When Cs2NaLi3F6 (C2) is calculated with DFT (r2SCAN), the mean interatomic distance between sodium and its 5 nearest neighbouring atoms is 2.221 Å and the mean interatomic distance between lithium and its 5 nearest neighbouring atoms is 2.072 Å.